Formula & Space group & System & Theory & Calculated direct band gap [eV] & experimental value \\
\hline
AlIn₄AsSb₄(100) surface & Imm2, orthorhombic & 9.0 Å film & HISS & 1.469 & - \\
NaKGe₂As₂ & - & slab cut parallel to the (112̄0) plane, about 8 Å thick, with In for the outermost Na & r²SCAN & 0.752 & - \\
BaTiO3 & C2/m & (001) surface, 12.1 Å film & HISS+SOC & 5.904 & bulk BaTiO3 (tetragonal, P4mm): smallest direct gap = 3.05 eV (single crystal, 298 K, from k^2 extrapolation, optical absorption edge) \\
CuCdGaS3 & Cm & (010) surface, 5.7 Å film & LDA & 1.179 & - \\
RhSbSe₄ & C2/m, monoclinic & isolated sheet, 2 layers & HSE06+D3 & 1.565 & - \\
Ga3Al2P5 & Imm2 & - & HSE06 & 2.395 & - \\
MgHg2SSe2 & Cmc21 & (110) surface, 12.6 Å film & HSE06 & 1.883 & - \\
PtZnLa₂O₆(010) surface & P2₁/c, monoclinic & 8.6 Å film & HSE06 & 1.778 & - \\